First-principles data

| Compound | Symmetry | System | Functional | Remark | Result |
|---|---|---|---|---|---|
| gas-phase dissociative electron attachment e⁻ + CrCp(CO)2(NO) → Cr(CO)2(NO) + Cp⁻ | - | - | B2GP-PLYP-D3(BJ)//ωB97X-D3(BJ) | not checked against measurements; the double hybrid and the other functionals disagree | thermochemical threshold at 0 K 4.85 eV |
| a P vacancy near the interface of pseudomorphic In0.5Ga0.5P on GaAs(001) | - | 6.3 Å into the In0.5Ga0.5P from interface 1, at a site bonded to 2 Ga + 2 In | HSE06 hybrid DFT | one site in one model; one charge is only metastable; includes a wider rearrangement of the stack; this method missed its lab check | trap energy E$_{T}$ − E$_{V}$ for the -2/-3 transition, with respect to the In$_{0.5}$Ga$_{0.5}$P valence band 1.69 eV; E$_{CBM}$(In$_{0.5}$Ga$_{0.5}$P) − ε(-2/-3) 0.07 eV |
| gallium(III) nitride | - | complex of cadmium replacing gallium and iron replacing gallium, charge 0, spin 2, about C1 symmetry, nucleus: Ga with 4 N at 1.93 to 1.99 Å, 3.17 Å from the atom with the most spin | HSE06 hybrid DFT | - | ⁶⁹Ga quadrupolar coupling constant C$_{Q}$ 14.5 MHz; EFG asymmetry parameter η 0.17; net spin within the atom's Voronoi cell 0.004 electrons; s-orbital spin population in the atom's PAW sphere 0.003 electrons; p contribution to the site's PAW-sphere spin magnetisation 0.002 electrons; atomic d spin population ρ$_{d}$ (PAW sphere) -0.001 electrons |
| amorphous Ga$_{2}$O$_{3}$ | - | O atom (neighbours Ga at 1.85 Å (which has 4 O), Ga at 1.88 Å (4 O), Ga at 1.88 Å (2 O); 2.6 Å from the defect) at an O vacancy holding one H (charge 0; as H on metal; the missing O was bonded to 3 Ga; nearest metals Ga at 1.9 Å, Ga at 2.2 Å, Ga at 2.3 Å, Ga at 3.0 Å and Ga at 3.5 Å) | LAK on r2SCAN geometries | a learned potential made the glass; this form is never the stable one in HSE06 | s-orbital spin population in the atom's PAW sphere 0.009 electrons; p spin population ρ$_{p}$ inside the atom's PAW sphere 0.050 electrons |
| fluorine-terminated m-HfO$_{2}$($\bar{1}$11) with a F surface density of 18.3 nm⁻² | - | reaction HfBr* + F* + SiBr4(g) → HfBr2* + SiFBr3(g) at a top Hf atom (originally bonded to 6 F; already out on the surface, 6.3 Å from its lattice site), for a reconstructed variant of the surface, lateral cell area 1.31 nm² | rev-vdW-DF2//r2SCAN+rVV10 | not checked against measurements; the surface has many rebuilt forms, and lower ones may exist; the surface is metastable, as it has a lower form | ligand uptake energy (negative = exothermic) -0.19 eV |
| Cu-Al compound Cu$_{2}$Al$_{3}$ | P$\bar{3}$m1 | free-standing 0.62 nm diameter [10-10] nanowire, 15 atoms per unit cell, composition Al$_{9}$Cu$_{6}$, T = 300 K, transport along the wire axis | PBEsol on rescaled r2SCAN geometries | not checked against measurements; run without spin, though it may be magnetic | ballistic Landauer conductance 3.13 G₀; ballistic electrical conductance divided by cross-section area 0.792 ×10¹⁵ S/m²; ballistic conductance per unit area relative to bulk 1.34; fraction of bulk conductivity at the same constant scattering time 0.499 |
| (101) face of alpha-cristobalite SiO$_{2}$ carrying 4.9 hydroxyls per square nanometre as single silanols | - | C atom (in C8H17FeN2; bonded to H, N and 2 C; one of 2 alike) of the adsorbed product of the step O-H* + Fe(iPr-amd)2 → O-Fe(iPr-amd)* + HiPr-amd (iPr-amd = N,N'-diisopropylacetamidinato), areal coverage of 0.61 per square nanometer | r2SCAN+rVV10 | the product may have lower forms | C-H bond distance 1.10 angstrom; C-N bond distance 1.47 angstrom; internuclear distance of the carbon-carbon bond 1.53 angstrom; perpendicular height above the outermost heavy atom of the adsorbate-free substrate 1.2 angstrom |
| AlEt3 adsorbed on fluorinated rutile TiO2(110), with 5.2 terminal F and 5.2 bridging F per nm² | - | associative (non-dissociative) adsorption at 0.87 nm⁻² | r2SCAN+rVV10 | the gap nearly closes, so it's sensitive to the cell and method; the surface is metastable, as it has a lower form; at best metastable, as a reacted form is lower in r2SCAN+rVV10 | adsorption-induced deformation energy of the surface 0.17 eV; ΔE$_{def}$ of the adsorbate 0.19 eV; interaction energy between the distorted adsorbate and distorted surface -1.11 eV; nonlocal dispersion contribution to the adsorption energy -0.49 eV |